Computed values

(101)-oriented α-cristobalite SiO2 with 4.9 single surface silanol groups per square nanometer, etch step (*O)3Si(CH3) + HF(g) → (*O)3SiF + CH4(g) (HF replacing CH3), 1.63 nm² slab model | rev-vdW-DF2//r2SCAN+rVV10 (remark: r2SCAN+rVV10 missed its lab check on barriers) | activation energy from the adsorbed state: 2.06 eV | transition-state energy minus the sum of the isolated reactant energies: 1.49 eV | reverse barrier from the adsorbed products: 2.83 eV
amorphous Al2O3 with 7.2 OH per nm², reaction MoCl5 → MoCl4* + Cl* at a full inhibitor layer of aniline (bound by aniline + OH* → C6H6N* + H2O; 4.5 per nm²), 1.11 nm² cell | HSE06-D3(BJ)//r2SCAN+rVV10 (remark: not checked against measurements; a structure isn't fully relaxed; from a constrained structure, not a true saddle; its electronic state is in doubt; one patch of a glass that a learned potential made; the slab has a lower form) | activation barrier from the adsorbed state: 3.21 eV
Cl-covered Si(001)-2×1, strained by +3.0% in its plane, reaction SiH4(g) + Cl* → H* + SiH3Cl(g) (exchange with a surface group; the two bonds swap partners) at a surface Si atom, lateral cell area of 2.51 nm² | rev-vdW-DF2//r2SCAN+rVV10 (remark: not checked against measurements) | activation energy from the adsorbed state: 1.39 eV | ΔE‡ measured from the infinitely separated reactants: 1.27 eV | reverse barrier from the adsorbed products: 1.32 eV | overall energy barrier including desorption (largest rise from any state to a later one): 1.39 eV
clean Si(001)-2×1, reaction SiHCl3(g) → SiCl3* + H* (dissociative adsorption) at the two atoms of one dimer (bare Ge and bare Ge), 2.36 nm² cell | rev-vdW-DF2//r2SCAN+rVV10 (remark: r2SCAN+rVV10 missed its lab check on barriers) | activation energy from the adsorbed state: 0.65 eV | ΔE‡ measured from the infinitely separated reactants: 0.20 eV | reverse barrier: 1.77 eV | ΔE‡_overall, largest rise from any state to a subsequent one: 0.65 eV
W(110), with half a layer of O in threefold hollows (2×1), reaction MoF6 → MoF5* + F*, 1.13 nm² cell | optB88-vdW//r2SCAN+rVV10 (remark: r2SCAN+rVV10 missed its lab check on barriers; includes a rearrangement of the surface) | activation barrier from the adsorbed state: 0.11 eV
H-terminated Ge(111) (one H per surface Ge atom), etch step (*Ge)SiH2F + H2O(g) → *GeH + SiH2F(OH)(g) (H2O breaking the last Si-Ge back bond), 1.25 nm² slab model | rev-vdW-DF2//r2SCAN+rVV10 (remark: r2SCAN+rVV10 missed its lab check on barriers) | activation energy from the adsorbed state: 0.97 eV | transition-state energy minus the sum of the isolated reactant energies: 0.68 eV | reverse barrier from the adsorbed products: 1.51 eV | overall energy barrier (largest increase from any state to a subsequent one, including desorption): 0.97 eV
bilayer-stepped 4H-SiC(000-1), otherwise H-saturated, reaction SiHCl3(g) → SiHCl2* + Cl* (dissociative adsorption) at two neighbouring atoms of a step's edge (bare Si and bare Si), lateral cell area of 2.62 nm² | rev-vdW-DF2//r2SCAN+rVV10 (remark: r2SCAN+rVV10 missed its lab check on barriers; a lower path may exist; a spin crossing wasn't calculated; its electronic state is in doubt) | activation energy from the adsorbed state: 0.11 eV | reverse barrier: 2.84 eV | ΔE‡_overall, largest rise from any state to a subsequent one: 0.11 eV
a-HfO2 with an OH site density of 6.7 sites/nm², reaction MoF6 → MoF5* + F* (with one of the surface's O pulled off it and onto the Mo in the product's settled form), slab cell with a surface area of 1.19 nm² | optB88-vdW//r2SCAN+rVV10 (remark: r2SCAN+rVV10 missed its lab check on barriers; a higher saddle may lie on the way; includes a rearrangement of the surface; one patch of a glass that a learned potential made; other bonds change too) | activation barrier from the adsorbed state: 0.56 eV
porous organosilicate glass (SiCOH) with two methyl groups to three Si (modelled as Si27C18O45H54), reaction Si-O + NH3 → Si-NH2 + H-O of one molecule with one Si-O bond, at the bond with the lowest transition state found | r2SCAN on r2SCAN+rVV10 geometries (remark: barely checked against measurements; the glass is a bond-switching model; probably about 0.2 eV too low, to judge by coupled cluster on molecules) | activation energy E_a from the lowest-energy pre-reaction state at the bond: 1.07 eV
a-TiO2 with an OH site density of 4.1 sites/nm², reaction Hf(NO3)4 → Hf(NO3)3* + NO3*, slab cell with a surface area of 1.46 nm² | optB88-vdW//r2SCAN+rVV10 (remark: r2SCAN+rVV10 missed its lab check on barriers; a lower path may exist; one patch of a glass that a learned potential made) | activation barrier from the adsorbed state: 0.67 eV | transition-state level, with the zero of energy at the separated reactants: -1.05 eV
clean (111) surface of platinum, reaction HfCp2Me2 → C12H15Hf* + H* (by C-H scission; HfCp2Me2 = bis(cyclopentadienyl)dimethylhafnium), slab cell with a surface area of 1.07 nm² | rev-vdW-DF2//r2SCAN+rVV10 (remark: r2SCAN+rVV10 missed its lab check on barriers; a lower, reacted state exists; its electronic state is in doubt) | activation barrier from the adsorbed state: 0.29 eV
bare TiN(100) slab, reaction [C2H5O]* + Mo(PhEt)2 → [C2H5O]Mo(PhEt)* + PhEt (Mo(PhEt)2 = bis(ethylbenzene)molybdenum) at a full inhibitor layer of ethanol (bound by EtOH → C2H5O* + ½ H2; 6.7 per nm²), slab cell with a surface area of 1.78 nm² | rev-vdW-DF2//r2SCAN+rVV10 (remark: not checked against measurements; from a constrained structure, not a true saddle; its electronic state is in doubt) | activation barrier from the adsorbed state: 3.68 eV
NH2/NH-terminated β-Si3N4(0001) (6.0 NH2/nm², 6.0 NH/nm²), etch step (*N)2(*NH)SiF + HF(g) → (*N)2SiF2···*NH2 (HF adding across the Si-N back bond (to *NH); biaxially strained by -2%), 1.44 nm² slab model | HSE06-D3(BJ)//r2SCAN+rVV10 with a CCSD(T) cluster correction (remark: r2SCAN+rVV10 missed its lab check on barriers; a lower path may exist) | activation energy from the adsorbed state: 1.40 eV | transition-state energy minus the sum of the isolated reactant energies: 0.98 eV | reverse barrier: 0.66 eV
amorphous WO3 slab with a surface OH density of 4.1 per nm², modeling the native oxide on tungsten, reaction butanal → C4H7O* + H* (by C-H scission), slab cell with a surface area of 1.46 nm² | r2SCAN+rVV10 (remark: this method missed its lab check on barriers; a higher saddle may lie on the way; an unconfirmed saddle; its electronic state is in doubt; one patch of a glass that a learned potential made) | activation barrier from the adsorbed state: 2.33 eV | transition-state level, with the zero of energy at the separated reactants: 1.25 eV